First-principles data

Calculations on LiCa$_2$Fe$_2$ [C2/c] with PBE yield a cell volume per atom of 22.6 Å³ per atom.

Calculations on Ga$_4$Sb$_3$Bi [Amm2] with PET-OMAD-S (machine-learned potential) yield a cell volume per atom of 29.3 Å³ per atom.

With PET-OMat-S (machine-learned potential), we obtain for MoFeNi [P3m1] a second-order elastic constant C$_{11}$ of 214.4 GPa, a second-order elastic constant C$_{12}$ of 223.9 GPa, a second-order elastic constant C$_{13}$ of 72.09 GPa, a second-order elastic constant C$_{33}$ of 333.2 GPa and a second-order elastic constant C$_{44}$ of 19.96 GPa.

With PET-OMat-S (machine-learned potential), we obtain for MnAl2TiO6 [R3] a polycrystalline shear modulus in the Voigt-Reuss-Hill approximation of 87.60 GPa, a VRH Young's modulus of 226.8 GPa, a second-order elastic constant C$_{11}$ of 331.5 GPa, a second-order elastic constant C$_{12}$ of 145.5 GPa, a second-order elastic constant C$_{13}$ of 99.69 GPa and a second-order elastic constant C$_{33}$ of 309.4 GPa.

Calculations on L12-ordered CoPd$_3$ with BLYP yield an electronic density of states near the Fermi level (within about 0.2 eV) of 1.756 states/eV per atom, a ⟨v$_F$⟩ of 2.207 10⁵ m/s, a DOS spin polarization near E$_F$ of -74.93 %, a polycrystalline shear modulus in the Voigt-Reuss-Hill approximation of 45.82 GPa, a VRH Young's modulus of 123.9 GPa and a second-order elastic constant C$_{11}$ of 174.1 GPa.

Calculations on InGa$_5$N$_6$ [Cm] with PET-OMAD-S (machine-learned potential) yield a cell volume per atom of 12.0 Å³ per atom.

Calculations on YAu$_2$Tl [Fm-3m] (at 1.5 GPa) with PET-OMat-S (machine-learned potential) yield a lowest zone-centre optic mode frequency (negative when imaginary) of 61.09 cm-1.

Calculations on SnSi$_2$CGe$_2$ [Imm2] (under biaxial strain of +1% in the (001) plane) with LDA (remark: doubtful: the k-mesh, or the interpolation on it, may be too coarse) yield an electronic density of states near the Fermi level (within about 0.2 eV) of 0.223 states/eV per atom.

Calculations on CaMnBi$_2$ [I-4m2] (uniaxial strain ∥ [100]: +4.5%, transverse dimensions constant) with PBE (remark: doubtful) yield an electronic density of states near the Fermi level (within about 0.2 eV) of 0.244 states/eV per atom.

With r2SCAN, we obtain for InGaSb$_2$ [Cm] (P1-ordered) a cell volume per atom of 31.9 Å³ per atom.

Calculations on InBGaAl$_2$As$_5$ [R3m] with PBEsol yield a ΔH$_f$ of -0.12 eV/atom.

With PET-MAD-S 1.6 (machine-learned potential), we obtain for Mo2Pt3Pd [Pmm2] (+1% biaxial strain in the (001) plane) a cell volume per atom of 15.3 Å³ per atom.